Task: estimate the r2SCAN+rVV10 result for a surface Cu atom (bonded to H and 9 Cu, and to Si of the adsorbate; level with the adsorbate-free surface's top heavy atom; one of 2 alike) beside intact adsorbed SiH2(NMe2)2 on bare Cu(111) (coverage 1.14 per nm²).
Answer: bond length Cu-H 1.64 Å, shortest bond length Cu-Cu 2.49 Å, longest bond length Cu-Cu 2.62 Å and bond length Cu-Si (to the adsorbate) 2.33 Å